First-principles data

- ordered Hf0.5Zr0.5O2 [Pc], vacancy-La pair (V_O–La_Hf), polar orthorhombic phase, Hf and Zr in alternate (001) planes, charge 0, spin 1/2, on the O site with 2 Hf and 1 Zr at a mean 2.11 Å, about C1 symmetry, nucleus: Zr with 6 O at 2.04 to 2.23 Å, with the most spin: HSE06 ⁹¹Zr quadrupole coupling constant CQ -50.9 MHz, quadrupole asymmetry parameter 0.18, atomic spin population (Voronoi partitioning) 0.307 electrons, site-projected net spin of s character (PAW sphere) 0.029 electrons, p-orbital spin population in the atom's PAW sphere 0.007 electrons, integrated d spin density inside the atomic PAW sphere 0.126 electrons
- baddeleyite (ZrO2), Hf-F pair (Hf_Zr–F_O), charge 0, spin 1/2, on the O site with 3 Zr at a mean 2.09 Å, about C1 symmetry, nucleus: Zr with 7 O at 2.04 to 2.28 Å, 3.37 Å from the atom with the most spin: HSE06 (remark: not checked against measurements) ⁹¹Zr quadrupole coupling constant CQ -21.2 MHz, quadrupole asymmetry parameter 0.31
- cubic Y2O3, vacancy-Zr pair (V_Y–Zr_Y), charge -1, spin 1/2, on the Y site with 6 O at a mean 2.28 Å and the Y site with 6 O at a mean 2.28 Å, about C1 symmetry, nucleus: Zr with 6 O at 1.98 to 2.28 Å, part of the defect, 5.71 Å from the atom with the most spin: PBEsol on HSE06 geometries (remark: this charge is never the stable one) ⁹¹Zr quadrupole coupling constant CQ -33.4 MHz, atomic spin population (Voronoi partitioning) 0.000 electrons